Simulation summary

formula  symmetry  case  functional  magnetic moment [Bohr magnetons per atom]
Fe2NiTe2  Ibam  sheet, 2 layers  BEEF-vdW  1.2